Simulation summary

| compound | system | method | remark | result |
|---|---|---|---|---|
| GaP (F-43m) with Tl on 3.12% of the Ga sites (7.7×10²⁰ cm⁻³) | periodic array of neutral dopants, at the undoped r2SCAN lattice, no spin-orbit coupling | LAK on r2SCAN geometries | not checked against measurements | doping-induced valence band edge shift (aligned at the host cores) 0.040 eV; Bloch spectral weight of the VB edge 97 %; Tl character of the VBM 1.8 %; dopant-induced CB edge shift (host-core reference) -0.004 eV; Bloch spectral weight of the CB edge 96 %; fraction of the conduction band edge state on thallium 4.4 % |
| Si$_3$Ge (P-4m2) doped with antimony to 1.9×10²⁰ cm⁻³ (1.56% of the germanium sites) | atomically ordered alloy, neutral dopants on a regular lattice, r2SCAN cell of the dopant-free crystal, SOC off | LAK on r2SCAN geometries | not checked against measurements | doping-induced valence band edge shift (aligned at the host cores) -0.009 eV; Bloch spectral weight of the VB edge 99 %; Sb character of the VBM 0.5 %; dopant-induced CB edge shift (host-core reference) -0.040 eV; Bloch spectral weight of the CB edge 98 %; fraction of the conduction band edge state on antimony 2.3 % |
| ZnTe (F-43m) with In on 1.56% of the Zn sites (2.8×10²⁰ cm⁻³) | periodic array of neutral dopants, at the undoped r2SCAN+rVV10 lattice, no spin-orbit coupling | TASK on r2SCAN geometries | not checked against measurements | doping-induced valence band edge shift (aligned at the host cores) 0.000 eV; Bloch spectral weight of the VB edge 99 %; In character of the VBM 0.2 %; minority-minus-majority spin splitting of the valence band maximum (VBM) 0.007 eV |
| InAs (F-43m) with Cl on 6.25% of the As sites (1.1×10²¹ cm⁻³) | periodic array of neutral dopants, at the undoped r2SCAN+rVV10 lattice, site symmetry mm2, no spin-orbit coupling | DFT-r2SCAN | not checked against measurements; the host is distorted throughout the cell | doping-induced valence band edge shift (aligned at the host cores) -0.135 eV; Bloch spectral weight of the VB edge 77 %; Cl character of the VBM 1.1 % |
| BP (F-43m) with Te on 1.56% of the P sites (6.7×10²⁰ cm⁻³) | periodic array of neutral dopants, at the undoped r2SCAN lattice, no spin-orbit coupling | HSE06 on r2SCAN geometries | not checked against measurements | doping-induced valence band edge shift (aligned at the host cores) -0.024 eV; Bloch spectral weight of the VB edge 99 %; Te character of the VBM 1.1 %; dopant-induced CB edge shift (host-core reference) -0.078 eV; Bloch spectral weight of the CB edge 97 %; fraction of the conduction band edge state on tellurium 3.5 % |
| R3m phase of InGaZnO$_4$ with lutetium impurities occupying 6.25% of the indium lattice sites (7.7×10²⁰ per cm³) | crystalline, separate Ga and Zn layers, periodic dopants (q = 0), undoped r2SCAN cell, w/o SOC | LAK on r2SCAN geometries | not checked against measurements | doping-induced valence band edge shift (aligned at the host cores) -0.005 eV; Bloch spectral weight of the VB edge 99 %; Lu character of the VBM 0.0 %; dopant-induced CB edge shift (host-core reference) 0.065 eV; Bloch spectral weight of the CB edge 99 %; fraction of the conduction band edge state on lutetium 0.7 % |
| cubic ZnS:Al (F-43m) with Al_Zn on 3.12% of Zn sites, 8.0×10²⁰ cm⁻³ | periodically doped with neutral impurities, r2SCAN cell parameters from before doping, excluding SOC | HSE06 on r2SCAN geometries | not checked against measurements | doping-induced valence band edge shift (aligned at the host cores) -0.071 eV; Bloch spectral weight of the VB edge 97 %; Al character of the VBM 0.1 %; dopant-induced CB edge shift (host-core reference) -0.145 eV; Bloch spectral weight of the CB edge 99 %; fraction of the conduction band edge state on aluminum 1.7 % |
| GaAlAs$_2$ (P-4m2) doped with magnesium to 6.8×10²⁰ cm⁻³ (6.25% of the aluminum sites) | atomically ordered alloy, neutral dopants on a regular lattice, r2SCAN cell of the dopant-free crystal, SOC off | TASK on r2SCAN geometries | not checked against measurements | doping-induced valence band edge shift (aligned at the host cores) 0.071 eV; Bloch spectral weight of the VB edge 97 %; Mg character of the VBM 0.5 %; dopant-induced CB edge shift (host-core reference) 0.044 eV; Bloch spectral weight of the CB edge 98 %; fraction of the conduction band edge state on magnesium 0.1 % |
| cubic SiC (3C, F-43m) with 3.12% of the carbon atoms replaced by selenium (1.5×10²¹ cm⁻³) | periodically doped with neutral impurities, r2SCAN cell parameters from before doping, excluding SOC | HSE06 on r2SCAN geometries | not checked against measurements | doping-induced valence band edge shift (aligned at the host cores) -0.082 eV; Bloch spectral weight of the VB edge 99 %; Se character of the VBM 3.2 %; dopant-induced CB edge shift (host-core reference) -0.255 eV; Bloch spectral weight of the CB edge 99 %; fraction of the conduction band edge state on selenium 2.8 % |
| F-43m GaP with [O_P] = 1.5×10²¹ cm⁻³ (6.25% of P sites) | periodically doped with neutral impurities, r2SCAN cell parameters from before doping, excluding SOC | TASK on r2SCAN geometries | not checked against measurements | doping-induced valence band edge shift (aligned at the host cores) -0.160 eV; Bloch spectral weight of the VB edge 88 %; O character of the VBM 1.9 %; minority-minus-majority spin splitting of the valence band maximum (VBM) 0.022 eV; dopant-induced CB edge shift (host-core reference) 0.089 eV; Bloch spectral weight of the CB edge 84 % |
| GaSb:Sn (F-43m, N_Sn = 5.5×10²⁰ cm⁻³, 3.12% of Ga sites) | periodic doping, neutral charge state, lattice vectors held at pristine r2SCAN+rVV10 values, SOC off | DFT-r2SCAN | not checked against measurements | doping-induced valence band edge shift (aligned at the host cores) -0.040 eV; Bloch spectral weight of the VB edge 99 %; Sn character of the VBM 0.8 %; dopant-induced CB edge shift (host-core reference) -0.046 eV; Bloch spectral weight of the CB edge 99 %; fraction of the conduction band edge state on tin 5.0 % |
| CdTe (F-43m) with N on 1.56% of the Te sites (2.3×10²⁰ cm⁻³) | periodic array of neutral dopants, at the undoped r2SCAN+rVV10 lattice, no spin-orbit coupling | TASK on r2SCAN geometries | not checked against measurements | doping-induced valence band edge shift (aligned at the host cores) 0.004 eV; Bloch spectral weight of the VB edge 97 %; N character of the VBM 1.5 %; dopant-induced CB edge shift (host-core reference) -0.148 eV; Bloch spectral weight of the CB edge 86 %; fraction of the conduction band edge state on nitrogen 2.3 % |
| GaSb (F-43m) with Zn on 3.12% of the Ga sites (5.5×10²⁰ cm⁻³) | periodic array of neutral dopants, at the undoped r2SCAN+rVV10 lattice, no spin-orbit coupling | TASK on r2SCAN geometries | not checked against measurements | doping-induced valence band edge shift (aligned at the host cores) 0.074 eV; Bloch spectral weight of the VB edge 99 %; Zn character of the VBM 1.2 %; dopant-induced CB edge shift (host-core reference) 0.078 eV; Bloch spectral weight of the CB edge 98 %; fraction of the conduction band edge state on zinc 0.4 % |
| 2H-MoSe$_2$:Tc (P63/mmc, [Tc] = 6.7×10²⁰ cm⁻³, 4.17% of Mo sites) | bulk layered crystal, periodic neutral dopants, undoped r2SCAN+rVV10 lattice, site symmetry mm2, no SOC | LAK on r2SCAN+rVV10 geometries | not checked against measurements; another form is close in energy, and other methods may prefer it | doping-induced valence band edge shift (aligned at the host cores) -0.026 eV; Bloch spectral weight of the VB edge 95 %; Tc character of the VBM 4.0 %; minority-minus-majority spin splitting of the valence band maximum (VBM) 0.059 eV; dopant-induced CB edge shift (host-core reference) -0.029 eV; Bloch spectral weight of the CB edge 67 % |
| GaP (F-43m) with Be on 1.56% of the Ga sites (3.9×10²⁰ cm⁻³) | periodic array of neutral dopants, at the undoped r2SCAN lattice, no spin-orbit coupling | DFT-r2SCAN | not checked against measurements | doping-induced valence band edge shift (aligned at the host cores) 0.032 eV; Bloch spectral weight of the VB edge 99 %; Be character of the VBM 0.4 %; dopant-induced CB edge shift (host-core reference) 0.029 eV; Bloch spectral weight of the CB edge 100 %; fraction of the conduction band edge state on beryllium 0.2 % |
| c-SrTiO$_3$:Ce (Pm-3m) with Ce_Ti on 12.5% of Ti sites, 2.1×10²¹ cm⁻³ | periodically doped with neutral impurities, r2SCAN cell parameters from before doping, excluding SOC | LAK on r2SCAN geometries | not checked against measurements; forms that distort the whole host were lower | doping-induced valence band edge shift (aligned at the host cores) -0.099 eV; Bloch spectral weight of the VB edge 98 %; Ce character of the VBM 0.0 %; dopant-induced CB edge shift (host-core reference) 0.069 eV; Bloch spectral weight of the CB edge 64 %; fraction of the conduction band edge state on cerium 0.2 % |
| MgZnO2 (Pmc21) with Ce on 12.5% of the Mg sites (2.6×10²¹ cm⁻³) | ordered alloy, periodic array of neutral dopants, at the undoped r2SCAN lattice, no spin-orbit coupling | TASK on r2SCAN geometries | not checked against measurements | doping-induced valence band edge shift (aligned at the host cores) -0.102 eV; Bloch spectral weight of the VB edge 86 %; Ce character of the VBM 0.4 %; minority-minus-majority spin splitting of the valence band maximum (VBM) -0.002 eV; dopant-induced CB edge shift (host-core reference) -0.154 eV; Bloch spectral weight of the CB edge 87 % |
| Zn-substituted GaAlAs$_2$ (P-4m2, 12.5% of the Al sublattice, dopant concentration 1.4×10²¹ cm⁻³) | atomically ordered alloy, neutral dopants on a regular lattice, r2SCAN cell of the dopant-free crystal, SOC off | TASK on r2SCAN geometries | not checked against measurements | doping-induced valence band edge shift (aligned at the host cores) 0.184 eV; Bloch spectral weight of the VB edge 94 %; Zn character of the VBM 3.9 %; dopant-induced CB edge shift (host-core reference) 0.092 eV; Bloch spectral weight of the CB edge 99 %; fraction of the conduction band edge state on zinc 0.6 % |
| cubic ZnS:Br (F-43m) with Br_S on 3.12% of S sites, 8.0×10²⁰ cm⁻³ | periodically doped with neutral impurities, r2SCAN cell parameters from before doping, excluding SOC | HSE06 on r2SCAN geometries | not checked against measurements | doping-induced valence band edge shift (aligned at the host cores) -0.058 eV; Bloch spectral weight of the VB edge 98 %; Br character of the VBM 1.0 %; dopant-induced CB edge shift (host-core reference) -0.144 eV; Bloch spectral weight of the CB edge 99 %; fraction of the conduction band edge state on bromine 1.2 % |
| c-SrTiO$_3$:Sb (Pm-3m) with Sb_Ti on 12.5% of Ti sites, 2.1×10²¹ cm⁻³ | periodically doped with neutral impurities, r2SCAN cell parameters from before doping, excluding SOC | HSE06 on r2SCAN geometries | not checked against measurements; forms that distort the whole host were lower | doping-induced valence band edge shift (aligned at the host cores) -0.215 eV; Bloch spectral weight of the VB edge 99 %; Sb character of the VBM 0.0 %; dopant-induced CB edge shift (host-core reference) 0.104 eV; Bloch spectral weight of the CB edge 69 %; fraction of the conduction band edge state on antimony 0.1 % |
| F-43m GaAs with [Hg_Ga] = 1.4×10²¹ cm⁻³ (6.25% of Ga sites) | periodically doped with neutral impurities, r2SCAN cell parameters from before doping, excluding SOC | HSE06 on r2SCAN geometries | not checked against measurements | doping-induced valence band edge shift (aligned at the host cores) 0.230 eV; Bloch spectral weight of the VB edge 89 %; Hg character of the VBM 5.7 %; dopant-induced CB edge shift (host-core reference) 0.075 eV; Bloch spectral weight of the CB edge 97 %; fraction of the conduction band edge state on mercury 1.6 % |
| AlSb:C (F-43m, N_C = 2.7×10²⁰ cm⁻³, 1.56% of Sb sites) | periodic doping, neutral charge state, lattice vectors held at pristine r2SCAN+rVV10 values, SOC off | LAK on r2SCAN geometries | not checked against measurements | doping-induced valence band edge shift (aligned at the host cores) 0.028 eV; Bloch spectral weight of the VB edge 98 %; C character of the VBM 0.5 %; dopant-induced CB edge shift (host-core reference) -0.015 eV; Bloch spectral weight of the CB edge 69 %; fraction of the conduction band edge state on carbon 3.8 % |
| aluminum-doped Ga$_2$O$_3$ in the α (R-3c) phase (Al on 6.25% of Ga sites, 2.6×10²¹ Al atoms per cm³) | periodically doped with neutral impurities, r2SCAN cell parameters from before doping, excluding SOC | TASK on r2SCAN geometries | not checked against measurements | doping-induced valence band edge shift (aligned at the host cores) 0.015 eV; Bloch spectral weight of the VB edge 98 %; Al character of the VBM 0.1 %; dopant-induced CB edge shift (host-core reference) 0.088 eV; Bloch spectral weight of the CB edge 99 %; fraction of the conduction band edge state on aluminum 1.1 % |
| F-43m ZnSe with [N_Se] = 1.4×10²¹ cm⁻³ (6.25% of Se sites) | periodically doped with neutral impurities, r2SCAN cell parameters from before doping, excluding SOC | DFT-r2SCAN | not checked against measurements | doping-induced valence band edge shift (aligned at the host cores) 0.027 eV; Bloch spectral weight of the VB edge 92 %; N character of the VBM 5.4 %; dopant-induced CB edge shift (host-core reference) -0.221 eV; Bloch spectral weight of the CB edge 93 %; fraction of the conduction band edge state on nitrogen 4.5 % |
| α-Ga2O3 (R-3c) with Si on 3.12% of the Ga sites (1.3×10²¹ cm⁻³) | periodic array of neutral dopants, at the undoped r2SCAN lattice, no spin-orbit coupling | HSE06 on r2SCAN geometries | not checked against measurements | doping-induced valence band edge shift (aligned at the host cores) -0.014 eV; Bloch spectral weight of the VB edge 95 %; Si character of the VBM 0.0 %; dopant-induced CB edge shift (host-core reference) -0.197 eV; Bloch spectral weight of the CB edge 99 %; fraction of the conduction band edge state on silicon 1.1 % |
| InAs (space group F-43m) doped with 5.6×10²⁰ cm⁻³ Pb occupying 3.12% of the In sublattice | periodic dopant array, charge state q = 0, cell fixed to the undoped r2SCAN+rVV10 lattice, no SOC | DFT-r2SCAN | not checked against measurements; the doped cell's gap is inverted; its carriers are neither clearly free nor bound | doping-induced valence band edge shift (aligned at the host cores) -0.016 eV; Bloch spectral weight of the VB edge 100 %; Pb character of the VBM 0.6 %; minority-minus-majority spin splitting of the valence band maximum (VBM) 0.002 eV; dopant-induced CB edge shift (host-core reference) -0.148 eV; Bloch spectral weight of the CB edge 88 % |
| anatase TiO$_2$ (I41/amd) doped with Zr on 6.25% of the Ti sites (1.8×10²¹ cm⁻³) | periodically doped with neutral impurities, r2SCAN cell parameters from before doping, excluding SOC | DFT-r2SCAN | not checked against measurements | doping-induced valence band edge shift (aligned at the host cores) -0.025 eV; Bloch spectral weight of the VB edge 98 %; Zr character of the VBM 0.2 %; dopant-induced CB edge shift (host-core reference) 0.026 eV; Bloch spectral weight of the CB edge 93 %; fraction of the conduction band edge state on zirconium 0.9 % |
| rutile-phase GeO$_2$ (space group P42/mnm) with 3.12% of the O atoms replaced by Cl (2.2×10²¹ cm⁻³) | periodically doped with neutral impurities, r2SCAN cell parameters from before doping, excluding SOC | LAK on r2SCAN geometries | not checked against measurements | doping-induced valence band edge shift (aligned at the host cores) -0.026 eV; Bloch spectral weight of the VB edge 96 %; Cl character of the VBM 3.3 %; dopant-induced CB edge shift (host-core reference) -0.040 eV; Bloch spectral weight of the CB edge 97 %; fraction of the conduction band edge state on chlorine 1.9 % |
| GaAlAs$_2$ (P-4m2) doped with beryllium to 3.4×10²⁰ cm⁻³ (3.12% of the gallium sites) | atomically ordered alloy, neutral dopants on a regular lattice, r2SCAN cell of the dopant-free crystal, SOC off | LAK on r2SCAN geometries | not checked against measurements | doping-induced valence band edge shift (aligned at the host cores) 0.037 eV; Bloch spectral weight of the VB edge 99 %; Be character of the VBM 0.5 %; dopant-induced CB edge shift (host-core reference) 0.037 eV; Bloch spectral weight of the CB edge 98 %; fraction of the conduction band edge state on beryllium 0.3 % |
| MgZnO$_2$ (Pmc2₁) with 3.12% Cl substitution for O (1.3×10²¹ cm⁻³) | ordered alloy, periodic array of neutral dopants, site beside 2 Mg and 2 Zn, at the undoped r2SCAN lattice, site symmetry m, no spin-orbit coupling | TASK on r2SCAN geometries | not checked against measurements; another form is close in energy, and other methods may prefer it | doping-induced valence band edge shift (aligned at the host cores) -0.042 eV; Bloch spectral weight of the VB edge 92 %; Cl character of the VBM 0.3 %; dopant-induced CB edge shift (host-core reference) -0.056 eV; Bloch spectral weight of the CB edge 98 %; fraction of the conduction band edge state on chlorine 1.5 % |
| anatase TiO$_2$ (I41/amd) doped with Sn on 1.56% of the Ti sites (4.6×10²⁰ cm⁻³) | periodically doped with neutral impurities, r2SCAN cell parameters from before doping, excluding SOC | DFT-r2SCAN | not checked against measurements | doping-induced valence band edge shift (aligned at the host cores) -0.005 eV; Bloch spectral weight of the VB edge 100 %; Sn character of the VBM 0.0 %; dopant-induced CB edge shift (host-core reference) 0.023 eV; Bloch spectral weight of the CB edge 97 %; fraction of the conduction band edge state on tin 0.0 % |
| F-43m BAs with [C_As] = 1.1×10²¹ cm⁻³ (3.12% of As sites) | periodically doped with neutral impurities, r2SCAN cell parameters from before doping, excluding SOC | LAK on r2SCAN geometries | not checked against measurements | doping-induced valence band edge shift (aligned at the host cores) 0.084 eV; Bloch spectral weight of the VB edge 98 %; C character of the VBM 1.9 %; dopant-induced CB edge shift (host-core reference) 0.074 eV; Bloch spectral weight of the CB edge 99 %; fraction of the conduction band edge state on carbon 0.2 % |